DFT results

## HBr on the clean SrO-terminated tetragonal SrTiO₃(001) surface, coverage 0.83 per nm², intact
ωB97M-V//r2SCAN+rVV10 results
remark: not checked against measurements; the real surface's reconstruction is left out; at best metastable, as a reacted form is lower in r2SCAN+rVV10
adsorption energy (negative if bound): -0.37 eV